DFT results

When W at the Σ9 (221)[1-10] symmetric tilt boundary in face-centred cubic Rh (solute coverage 1.15 atoms/nm²) is calculated with PBEsol (remark: the same calculation in r2SCAN missed its lab check), the segregation energy from its most stable site in bulk Rh (negative if bound) (most stable site) is -0.17 eV.
When Sb diffusing along the Rh(111)/TiN(111) CSL interface (Ti termination) (coincidence-site match of 16:13 surface cells, θ = 13.9°, TiN strain -0.4%, -0.4%) is calculated with PBEsol (remark: the same calculation in r2SCAN missed its lab check; an idealized interface), the segregation energy from its most stable site in bulk Rh (negative if bound) is -0.24 eV.